Task: estimate the optB88-vdW//r2SCAN+rVV10 result for the reaction O-H* + HfCl4 → O-HfCl3* + HCl at a full inhibitor layer of benzotriazole (bound by benzotriazole + OH* → C6H4N3* + H2O; 4.2 per nm²), less one molecule per cell, on amorphous HfO2 with 6.7 OH/nm² (1.19 nm² periodic slab model) (remark: not checked against measurements; an unconfirmed saddle; one patch of a glass that a learned potential made).
Answer: transition-state energy (relative to the separated reactants) -0.09 eV, activation barrier (from the adsorbed state) 1.08 eV and shift of the transition-state energy by the inhibitor (inhibited less uninhibited surface, each at its best site) 1.40 eV